Calculations on BaLaAlGeO6(211) [F-43m] with r²SCAN yield a surface formation energy of 1.09 J m⁻².
Calculations on the (211) surface of Ba2AgP [Fm-3m] with r2SCAN+rVV10 yield a surface formation energy of 0.65 J m⁻².
With r²SCAN, we obtain for the (10-11) surface of Ga6ON5 [R3m] a surface formation energy of 1.66 J m⁻².
With r²SCAN, we obtain for Y2Ni2O7(110) [Fd-3m] (treated as non-magnetic) a surface formation energy of 2.03 J m⁻².
With r²SCAN, we obtain for Y2ThGe4Si8O4(10-11) [R-3m] (remark: perhaps lowered by a distortion) a surface formation energy of 1.37 J m⁻².
With r²SCAN, we obtain for the (311) surface of MnAuSn [F-43m] a surface formation energy of 1.08 J m⁻².
Calculations on the (201) surface of MgAl2Ti3O10 [Amm2] with r²SCAN yield a surface formation energy of 1.19 J m⁻².
With r²SCAN, we obtain for ZnGaAlSiN4(112) [I-4] (remark: may be polar) a surface formation energy of 3.05 J m⁻².
Calculations on AlCrO3(11-23) [R3c] with r2SCAN+U (remark: may be polar) yield a surface formation energy of 2.11 J m⁻².
Calculations on the (100) surface of Lu2HfS5 [C2/m] with r2SCAN+rVV10 yield a surface formation energy of 0.39 J m⁻².
With r²SCAN, we obtain for the (105) facet of Fe4N (tetrairon nitride) [I4/mmm] a surface formation energy of 1.92 J m⁻².
With r2SCAN+rVV10, we obtain for Ag2HgTiS4(110) [Pmn2_1] a surface formation energy of 0.33 J m⁻².